First-principles data

According to r²SCAN+rVV10, the reaction Ru(chd)(CO)3 → Ru(chd)(CO)2* + CO* (Ru(chd)(CO)3 = tricarbonyl(1,3-cyclohexadiene)ruthenium) at a full inhibitor layer of (dimethylamino)trimethylsilane (bound by SiMe3(NMe2) → SiC5H14N* + ½ H2; 1.9 per nm²) on bare (0001) face of ruthenium (1.57 nm² surface unit cell) (remark: the inhibitors move aside, over an unknown barrier) has a QTAIM charge of the reacting C atom at the transition state of 0.68 e. At the HSE06 ΔSCF on r²SCAN geometries level, a Zn atom (with a share of the trapped electrons; neighbours O at 1.97 and 2.02 Å; nearest metal In at 2.72 Å; 1.66 Å from the defect) at an O vacancy (charge 0; the missing O was bonded to 1 In, 1 Ga and 1 Zn; nearest metals Zn at 1.7 Å, In at 2.0 Å, Ga at 2.6 Å, Zn at 3.2 Å and Ga at 3.6 Å) in amorphous In-Ga-Zn-O (In:Ga:Zn = 1:3:2) (remark: not checked against measurements; a learned potential made the glass) shows a zinc 2p core-level binding energy minus its mean value in the film without defects of 0.03 eV. According to r²SCAN ΔSCF on r²SCAN+rVV10 geometries, a surface Mo atom (bonded to 10 Mo, and to 2 C of the adsorbate; level with the adsorbate-free surface's top heavy atom) beside the adsorbed product of the step W(CO)6 → W(CO)5* + CO* on adsorbate-free Mo (110) facet (adsorbate coverage of 0.89 per nm²) (remark: its lab check passed, but had no case like this; the product may have lower forms) has a Mo 3d5/2 binding energy (referenced to the Fermi level, calibrated to one measured line) of 227.59 eV, a molybdenum 3d5/2 core-electron binding energy shift (ΔCEBE) from the same level in the substrate of -0.31 eV, a Mo 3d5/2 XPS shift due to initial-state effects, measured from the substrate's own peak of -0.27 eV and a final-state relaxation term in BE(Mo 3d5/2) − BE(substrate Mo 3d5/2) of -0.04 eV. At the PBEsol on HSE06 geometries level, a Fe-on-Ti substitution in anatase TiO$_2$ (charge +2, spin 2, about Cs symmetry, nucleus: Fe with 6 O at 1.78 to 1.90 Å, part of the defect and with the most spin) (remark: transition-metal guests' couplings missed their lab check; a lower, rearranged state exists; the orbital term is left out, and may be large) shows an isotropic ⁵⁷Fe hyperfine coupling constant A$_{iso}$ of -10.8 MHz and a ⁵⁷Fe dipolar hyperfine parameter A$_{dip}$ (A∥ = A$_{iso}$ + 2A_dip) of 0.23 MHz. At the r²SCAN ΔSCF on r²SCAN+rVV10 geometries level, a surface O atom (bonded to Hf, and to Mo of the adsorbate; accepting an H bond from O; 0.1 Å above the adsorbate-free surface's top heavy atom) beside the adsorbed product of the step O-MoO2Cl* + H2O → O-MoO2(OH)* + HCl (earlier: MoO2Cl2 binds at O-H and loses Cl as HCl) on hydroxylated monoclinic HfO2(-111), with 2.3 terminal OH and 2.3 bridging OH per nm² (coverage 0.76 per nm²) (remark: its lab check passed, but had no case like this; the product may have lower forms) shows an O 1s core-electron binding energy (CEBE) from the adsorbate-free substrate's vacuum level on a scale anchored to one measured line of 536.26 eV, an oxygen 1s core-electron binding energy shift (ΔCEBE) from the same level in the substrate of 1.06 eV, an O 1s XPS shift due to initial-state effects, measured from the substrate's own peak of 1.18 eV and a final-state relaxation term in BE(O 1s) − BE(substrate O 1s) of -0.12 eV. According to DFT-r2SCAN, an In atom (bonded to 5 O; 3.45 Å from the defect) at an O vacancy (charge 0; the missing O was bonded to 1 Ga and 2 Zn; nearest metals Zn at 1.6 Å, Ga at 1.7 Å, Zn at 1.8 Å, Zn at 2.7 Å and Zn at 3.3 Å) in amorphous InGaZnO4 (remark: such values missed their lab check, which had only other elements; a learned potential made the glass) has a ¹¹⁵In C_Q of -155 MHz and an asymmetry parameter of the nuclear quadrupole interaction of 0.72. At the DFT-r2SCAN level, an O atom (bonded to 4 In; 3.24 Å from the defect) at an O vacancy holding two H (charge 0; as two H on metals; the missing O was bonded to 2 In, 1 Ga and 1 Zn; nearest metals In at 2.1 Å, In at 2.1 Å, Ga at 2.3 Å, Zn at 2.8 Å and Ga at 3.3 Å) in amorphous In-Ga-Zn-O (In:Ga:Zn = 3:1:2) (remark: such values missed their lab check; a learned potential made the glass; includes a lasting rearrangement of the glass) shows a ¹⁷O QCC (C_Q) of 1.21 MHz and an asymmetry parameter of the nuclear quadrupole interaction of 0.45. At the r²SCAN+rVV10//rev-vdW-DF2 level, the (210) face of Al1 Pd1 in P2$_1$3 (outer planes as cut: Al/Pd/AlPd/AlPd at depths of 0.0/0.1/0.3/1.8 Å) (remark: not checked against measurements) shows a work function Φ of 4.3 eV. At the PBEsol + Boltzmann transport with a constant mean free path level, Hf1 Sb1 in P2$_1$3 (structure optimized with r2SCAN) (remark: the same calculation in r2SCAN missed its lab check; the mean Hall coefficient's sign depends on the scattering that is assumed) shows an ordinary Hall coefficient for ω$_{cτ}$ ≪ 1 at 295 K (R$_H$ < 0 for electrons) of 0.856 ×10⁻¹⁰ m³/C. According to RPBE on rescaled r²SCAN geometries, a free-standing 0.78 nm diameter [100] nanowire of NbP in I41md (10 atoms per repeat, as Nb5P5) has a N(E$_F$) of 0.483 states/(eV atom). According to ωB97X-D3(BJ), gaseous ReO2F3 (name: trifluorodioxorhenium) has a widest F–Re–O angle of 126 ° and a ∠O–Re–O of 109 °. At the r²SCAN+rVV10//rev-vdW-DF2 level, the elementary step Ta(NH$_2$)F$_3$* → Ta(NH$_2$)F$_2$* + F* on the N-terminated (10-11) surface of ε-phase TaN (remark: this method puts whole depositions too far uphill) shows a ΔE$_{rxn}$ (species adsorbed separately) of -0.52 eV. According to PBEsol (partly with r²SCAN force constants) + T-matrix and Boltzmann transport, a Mo-on-Si substitution in 4H-SiC (polytype 4H, cubic (k) Si site, charge state +2, N$_{def}$ = 1E20 cm^-3, carrier scattering of phonons omitted) (remark: the same calculation in r2SCAN missed its lab check on dopants that give free carriers; from a small supercell, whose images affect the defect strongly) has a ⟨τ$_{ph}$-def⁻¹⟩ at 2 THz (mass difference only) of 0.59 ns⁻¹, a ⟨τ$_{ph}$-def⁻¹⟩ at 3 THz (mass difference only) of 4.2 ns⁻¹, a ⟨τ$_{ph}$-def⁻¹⟩ at 4 THz (mass difference only) of 25 ns⁻¹, a ⟨τ$_{ph}$-def⁻¹⟩ at 6 THz (mass difference only) of 300 ns⁻¹, a ⟨τ$_{ph}$-def⁻¹⟩ at 8 THz (mass difference only) of 75 ns⁻¹ and a ⟨τ$_{ph}$-def⁻¹⟩ at 12 THz (mass difference only) of 59 ns⁻¹. According to rev-vdW-DF2//r²SCAN+rVV10, the reaction O-H* + MoO2Cl2 → O-MoO2Cl* + HCl at a full inhibitor layer of ethanol (bound by EtOH + OH* → C2H5O* + H2O; 5.4 per nm²) on amorphous Al2O3 with 7.2 OH per nm² (1.11 nm² cell) (remark: not checked against measurements; one patch of a glass that a learned potential made; the slab has a lower form) has a transition-state energy referenced to the reactants at infinite separation of -0.05 eV, an E$_{TS}$ − E$_{IS}$, with the adsorbed state as initial state (IS) of 0.60 eV, an adsorbed-product state energy with respect to the isolated reactants of -0.09 eV and an E(separated products) − E(separated reactants) of -0.39 eV. According to LAK ΔSCF on r²SCAN geometries, a Ga atom (neighbours O at 1.92, 1.97, 1.97, 2.00, 2.01 and 2.12 Å; nearest metal Ga at 2.89 Å; 3.63 Å from the defect) at interstitial H (charge +1; as a hydroxyl; nearest metals Ga at 2.4 Å, Ga at 2.5 Å, Ga at 2.8 Å, Ga at 3.3 Å and Ga at 3.3 Å) in amorphous Ga2O3 (remark: not checked against measurements; a learned potential made the glass; includes a lasting rearrangement of the glass; without the cell's charged background, about 0.2 eV higher per unit of positive charge) has a gallium 2p core-level binding energy minus its mean value in the film without defects of -0.39 eV. According to PBEsol ΔSCF on r²SCAN+rVV10 geometries, a C atom (in CH3Cl3Ta; bonded to 3 H and Ta) of the adsorbed product of the step O-TaCl4* + AlMe3 → O-TaMeCl3* + AlMe2Cl (earlier: TaCl5 binds at O-H and loses Cl as HCl) on (101) surface of α-cristobalite SiO$_2$ with a single-silanol density of 4.9 nm⁻² (adsorbate coverage of 0.61 per nm²) (remark: not checked against measurements; the product may have lower forms) has a C 1s XPS chemical shift vs. gas-phase Al(CH3)3 (its C bonded to 3 H and Al) of 0.06 eV. At the r²SCAN + one-dimensional multiphonon theory with HSE06 coupling level, P on Si's site in HfSiO4 in I41/amd (net spin 1 μB at charge 0 and 0 μB at charge -1) (remark: one charge is never the lowest (negative U); it has rearranged away from the named sites; one vibration describes it poorly; near or past the s-wave limit, so it only shows fast capture; such values missed their lab check badly, and real capture can be far faster) shows an electron capture cross-section σ$_n$ at room temperature via direct multiphonon emission, defect charge q = 0 before capture of 2e-12 cm². At the transition-state theory on ωB97M-V//r²SCAN+rVV10 level, 3-hexyne adsorbed on hydroxylated monoclinic ZrO$_2$(-111) facet bearing 4.5 bridging OH groups per square nanometer (1.33 nm² surface unit cell) (remark: not checked against measurements) shows a k$_B$ T² d ln k$_{des}$/dT for molecular desorption at 250 °C of 0.76 eV, a log10(k$_{des}$/s⁻¹) for molecular desorption at 150 °C of 8.0, a log10(k$_{des}$/s⁻¹) for molecular desorption at 250 °C of 9.8, a log10(k$_{des}$/s⁻¹) for molecular desorption at 350 °C of 10.9 and a log10(k$_{des}$/s⁻¹) for molecular desorption at 450 °C of 11.7. At the PBEsol + Boltzmann transport level, Lu1 Os2 in P6$_3$/mmc (remark: the same calculation in r2SCAN missed its lab check; the mean free path is too short for Boltzmann transport to be reliable) shows an a-axis electron mean free path at 295 K, ρλ/ρ$_{ph}$ of 1.64 nm, an electron mean free path λ along c at 295 K, from the ρλ product and the phonon-limited resistivity of 1.62 nm, an a-axis electron mean free path at 295 K (current-weighted average) of 1.96 nm and a current-weighted electron MFP along c at 295 K of 1.82 nm. According to scalar-relativistic Hartree-Fock, an isolated pair of neutral Na and Ta atoms (lowest electronic state found, relative to the separate atoms) (remark: not checked against measurements; lacks spin-orbit coupling, which matters here) has an interaction energy at a separation of 0.9 Å of 143.9 eV, an interaction energy at a separation of 1 Å of 96.57 eV, an interaction energy at a separation of 1.1 Å of 65.49 eV, an interaction energy at a separation of 1.2 Å of 43.69 eV, an interaction energy at a separation of 1.3 Å of 29.23 eV and an interaction energy at a separation of 1.4 Å of 19.81 eV. At the harmonic transition-state theory on optB88-vdW//rev-vdW-DF2 level, bond scission in adsorbed SiN(CH$_3$)$_2$ yielding N(CH$_3$)$_2$* + Si* on the Co/Si termination of CoSi(100) (remark: the same calculation in rev-vdW-DF2 missed its lab check on barriers; no saddle was found on the path) shows a log10 of the forward rate constant in s⁻¹ at 200 °C of 11.5, a log10 of the forward rate constant in s⁻¹ at 300 °C of 12.0, a log10 of the forward rate constant in s⁻¹ at 400 °C of 12.4 and a log10 of the site-normalized backward rate constant in s⁻¹ at unit coverages, 300 °C of 10.0. According to DD-r²SCAN, a Zn-on-Cu substitution in Cu2 O1 in Pn-3m (minimum-energy configuration at every charge state) (remark: not checked against measurements) has a (0/+) CTL above the VBM of 1.17 eV, a pressure coefficient of the (+1/0) charge transition level with respect to the valence band edge of -2 meV/GPa and a pressure dependence of the (+1/0) level depth below E$_C$, d(E$_C$ − E$_T$)/dP of 23 meV/GPa. At the optB88-vdW//rev-vdW-DF2 level, the elementary step cyclo[CH$_2$CH$_2$CH$_2$CH$_2$CH$_2$]* → cyclo[CH$_2$CH$_2$CH$_2$CH$_2$CH]* + H* on the Hf/N-terminated HfN(100) surface (remark: not checked against measurements; the program warned about an electronic state) shows a ΔE$_{rxn}$ (species adsorbed separately) of -0.34 eV. According to DFT-HSE06, substitutional N at the O site in a-InGaZnO with In:Ga:Zn = 2:3:1 (mean across sites) (remark: a learned potential made the glass; not checked against measurements, and a related check on crystals missed) has a (-/+) CTL above the VBM of 1.61 eV.